crystal & space group & case & functional & remark & result \\
\hline
GaN & - & defect pair of a N self-interstitial and an Al substitutional on Ga, lowest formation energy configuration for each q & DD-r2SCAN & not checked against measurements & lowest eigenvalue of the elastic dipole tensor in charge state -1, with the Fermi level at the VBM (positive for lattice expansion) 6.5 eV; elastic dipole tensor, middle principal component, q = -1, E$_{F}$ at VBM, positive if the defect expands the lattice 10.2 eV; largest principal value of the elastic dipole tensor in charge state -1 with the Fermi level at the VBM (positive for lattice expansion) 19.2 eV \\
alpha-Al$_{2}$O$_{3}$ & - & defect pair of an Y substitutional on Al and a Cl substitutional on O, lowest formation energy configuration for each q & hybrid DFT (HSE06) & the supercell may bias an open shell's anisotropy; not checked against measurements & lowest eigenvalue of the elastic dipole tensor in charge state +2, with the Fermi level at the VBM (positive for lattice expansion) 30.7 eV; elastic dipole tensor, middle principal component, q = +2, E$_{F}$ at VBM, positive if the defect expands the lattice 37.1 eV; largest principal value of the elastic dipole tensor in charge state +2 with the Fermi level at the VBM (positive for lattice expansion) 50.9 eV \\
alpha-quartz SiO$_{2}$ & P3$_{2}$21 & defect pair of a K interstitial and a Zr substitutional on Si, lowest formation energy configuration for each q & DD-r2SCAN & depends on the cell's size; not checked against measurements & lowest eigenvalue of the elastic dipole tensor in charge state +1, with the Fermi level at the VBM (positive for lattice expansion) 3.8 eV; elastic dipole tensor, middle principal component, q = +1, E$_{F}$ at VBM, positive if the defect expands the lattice 10.6 eV; largest principal value of the elastic dipole tensor in charge state +1 with the Fermi level at the VBM (positive for lattice expansion) 19.3 eV \\
4H-SiC & P6$_{3}$mc & defect pair of a P substitutional on Si and a Cl substitutional on C, lowest formation energy configuration for each q & DD-r2SCAN & not checked against measurements & minimum principal component of the elastic dipole tensor for q = 0 (positive = expansive) 12.6 eV; second-largest principal component of the elastic dipole tensor for charge state 0 (positive if the defect expands the lattice) 18.1 eV; maximum eigenvalue of the elastic dipole tensor P$_{ij}$ for q = 0 (positive = expansive) 23.3 eV \\